compound; space group; system; functional; DOS near EF (about ±0.4 eV) [states/eV per atom]
Ti3AlC2; P63/mmc; P substituting for C, 1 in 16; HSE06; 0.239